1. Sr(O2CH)⁻ formation through loss of neutral O2CH in DEA to gaseous Sr(O2CH)2: B2GP-PLYP-D3(BJ)//ωB97X-D3(BJ) (remark: not checked against measurements) 0 K thermochemical threshold energy 5.00 eV
2. gas-phase dissociative ionization e⁻ + Mo(MeCp)(CO)2(NO) → Mo(MeCp)(CO)2 + NO⁺ + 2 e⁻: ωB97M-V//ωB97X-D3(BJ) (remark: not checked against measurements; far from the other functionals) 0 K thermochemical threshold energy 12.44 eV
3. gas-phase ion-pair formation e⁻ + InH2(OEt) → InH(OEt)⁺ + H⁻ + e⁻: CCSD(T)//ωB97X-D3(BJ) (remark: not checked against measurements) 0 K thermochemical threshold energy 9.03 eV
4. appearance of H⁺ from gaseous BH2(CO) under electron impact (co-products: BH(CO) + 2 e⁻): ωB97M-V//ωB97X-D3(BJ) (remark: not checked against measurements) 0 K thermochemical threshold energy 17.27 eV
5. gas-phase ion-pair formation e⁻ + BH(OEt) → B(OEt)⁺ + H⁻ + e⁻: CCSD(T)//ωB97X-D3(BJ) (remark: not checked against measurements) 0 K thermochemical threshold energy 10.40 eV
6. gas-phase dissociative ionization e⁻ + Rh(MeCp)(C2H4) → Rh(C2H4)⁺ + MeCp + 2 e⁻: r2SCAN-D4//ωB97X-D3(BJ) (remark: not checked against measurements) 0 K thermochemical threshold energy 10.44 eV
7. H atom elimination from SnH2(SiH3) upon gas-phase electron capture to leave the SnH(SiH3)⁻ anion: CCSD(T)//ωB97X-D3(BJ) (remark: not checked against measurements) 0 K thermochemical threshold energy 0.54 eV
8. gas-phase dissociative ionization e⁻ + Hf(NH2)2(NMe2) → Hf(NH2)(NMe2) + NH2⁺ + 2 e⁻: PBE0-D3(BJ)//ωB97X-D3(BJ) (remark: not checked against measurements) 0 K thermochemical threshold energy 15.45 eV
9. appearance of O⁺ from gaseous MnO2Cl under electron impact (co-products: MnOCl + 2 e⁻): B2GP-PLYP-D3(BJ)//ωB97X-D3(BJ) (remark: not checked against measurements; a ground state's spin is unsure; spin-contaminated) 0 K thermochemical threshold energy 17.63 eV
10. gas-phase dissociative ionization e⁻ + CoCp(C2H4) → Co(C2H4)⁺ + Cp + 2 e⁻: B2GP-PLYP-D3(BJ)//ωB97X-D3(BJ) (remark: not checked against measurements; spin-contaminated) 0 K thermochemical threshold energy 9.61 eV
11. the gas-phase dissociative ionization e⁻ + AgS → Ag + S⁺ + 2 e⁻: CCSD(T)//ωB97X-D3(BJ) (remark: not checked against measurements) 0 K thermochemical threshold energy 12.47 eV
12. gas-phase ion-pair formation e⁻ + TaCl(OEt) → TaCl⁻ + OEt⁺ (rearranged) + e⁻: PBE0-D3(BJ)//ωB97X-D3(BJ) (remark: not checked against measurements; a ground state's spin is unsure) 0 K thermochemical threshold energy 10.53 eV
13. gas-phase dissociative ionization e⁻ + RuMeF3 → RuMeF2 + F⁺ + 2 e⁻: r2SCAN-D4//ωB97X-D3(BJ) (remark: not checked against measurements; a ground state's spin is unsure) 0 K thermochemical threshold energy 21.08 eV
14. reaction B(NCO)3(g) + e⁻ → B(NCO)2(g) + NCO⁺(g) + 2e⁻: r2SCAN-D4//ωB97X-D3(BJ) (remark: not checked against measurements) 0 K thermochemical threshold energy 17.11 eV
15. reaction CoCl(OH)(g) + e⁻ → CoCl(g) + OH⁺(g) + 2e⁻: B2GP-PLYP-D3(BJ)//ωB97X-D3(BJ) (remark: not checked against measurements; spin-contaminated; an electronic state is unsure) 0 K thermochemical threshold energy 17.46 eV
16. loss of H⁻ from AlH(AsH3) on gas-phase electron attachment to leave neutral Al(AsH3): r2SCAN-D4//ωB97X-D3(BJ) (remark: not checked against measurements; the neutral has a lower form) 0 K thermochemical threshold energy 2.16 eV
17. gas-phase dissociative ionization e⁻ + (CH2SiH2)2 → C2H7Si2 (SMILES [CH]1[SiH2]C[SiH2]1) + H⁺ + 2 e⁻, parent molecule: 1,3-disilacyclobutane: PBE0-D3(BJ)//ωB97X-D3(BJ) (remark: not checked against measurements) 0 K thermochemical threshold energy 17.69 eV
18. gas-phase dissociative electron attachment e⁻ + c-C4H2F4 → C4H2F3⁻ (SMILES F[C]1C=CC1(F)F) + F, parent molecule: 3,3,4,4-tetrafluorocyclobutene: CCSD(T)//ωB97X-D3(BJ) (remark: not checked against measurements) 0 K thermochemical threshold energy 3.73 eV
19. reaction BClI2(g) + e⁻ → BI2⁺(g) + Cl(g) + 2e⁻: CCSD(T)//ωB97X-D3(BJ) (remark: not checked against measurements) 0 K thermochemical threshold energy 11.67 eV
20. reaction COF2(g) + e⁻ → FCO⁺(g) + F(g) + 2e⁻: CCSD(T)//ωB97X-D3(BJ) (remark: not checked against measurements) 0 K thermochemical threshold energy 14.49 eV
21. the gas-phase dissociative electron attachment e⁻ + SnMe3(OiPr) → SnMe3 + OiPr⁻: r2SCAN-D4//ωB97X-D3(BJ) (remark: not checked against measurements) 0 K thermochemical threshold energy 1.67 eV
22. the gas-phase ion-pair formation e⁻ + Hmmp → mmp⁺ (rearranged) + H⁻ + e⁻, parent molecule: 1-methoxy-2-methyl-2-propanol, mmp: 1-methoxy-2-methyl-2-propoxyl radical: PBE0-D3(BJ)//ωB97X-D3(BJ) (remark: not checked against measurements) 0 K thermochemical threshold energy 9.29 eV
23. gas-phase dissociative ionization e⁻ + GaF3(OMe2) → GaF2(OMe2) + F⁺ + 2 e⁻: PBE0-D3(BJ)//ωB97X-D3(BJ) (remark: not checked against measurements) 0 K thermochemical threshold energy 22.83 eV
24. Br atom elimination from CCl2BrI upon gas-phase electron capture to leave the CCl2I⁻ anion: PBE0-D3(BJ)//ωB97X-D3(BJ) (remark: not checked against measurements) 0 K thermochemical threshold energy 0.10 eV